First-principles data

With r2SCAN meta-GGA, we obtain for a self-trapped electron in SrAs2O6 (space group P-31m) a self-trapping energy EST of 0.39 eV, a trap level below the conduction band edge of 2.08 eV, a strain energy of the distorted lattice of 1.69 eV and a hopping energy barrier E_hop of 0.39 eV.
With r2SCAN meta-GGA, we obtain for one silicon and one tin atom with their lattice sites swapped in Mg2SnSiN4 (space group I-42m, no. 121) (charge: 0) an E_f (close antisite pair) of 0.80 eV.
Calculations on a missing Y atom (V_Y) in X1-Y2SiO5 (site 4e at 0.03 0.13 0.23) with r2SCAN with HSE06 band edges yield a 0–0 transition energy for electron capture starting from charge state -2 of 4.35 eV, a Franck-Condon shift dFC for capture of an electron by a center of charge -2 of 1.49 eV, a mean phonon energy Eph for capture of an electron by the -2 charge state of 46 meV, a lower bound on the Huang–Rhys factor S for electron capture in charge state -2 of 32.5, a classical barrier for electron capture by multiphonon emission at a center of charge -2 of 1.38 eV and a vertical emission energy for radiative electron capture by the -2 state of 2.87 eV.
Calculations on Sr incorporated on the Ag sublattice (Sr_Ag) in Ag2CuAsO4 (space group P1, no. 1) (site 1a at 0.17 0.75 0.53) with r2SCAN with HSE06 band edges yield an ε(0/1+) − Ev of 0.99 eV and an Ec − ε(0/1+) of 0.11 eV.
Calculations on a (100)-oriented NdHO surface (space group P4/nmm, no. 129) (HO-terminated, with 2 Nd beneath and, on the other side, Nd2H2O2-terminated, with HO beneath) with r2SCAN meta-GGA yield a surface energy averaged over both terminations of 1.04 J/m² and a mean direction-averaged surface stress (tensile positive) of 0.2 N/m.
Calculations on Sn on Bi's site in BiScO3 (space group C2/c) with r2SCAN with HSE06 band edges yield an ε(1−/1+) − Ev of 2.35 eV and an Ec − ε(1−/1+) of 1.54 eV.
With r2SCAN meta-GGA, we obtain for the (100) surface of MoRu3 (space group Pmmn) (ending in MoRu3 over MoRu3) a work function φ of 4.61 eV.
With r2SCAN+U+rVV10, we obtain for BaAg2MnBr8 (space group P-1) a M_tot (monolayer) of 5 μB per formula unit, a monolayer thickness between outermost atomic centers of 3.40 angstrom, a bulk layer spacing d of 5.87 angstrom and a shortest interlayer contact distance d_min of 3.54 angstrom.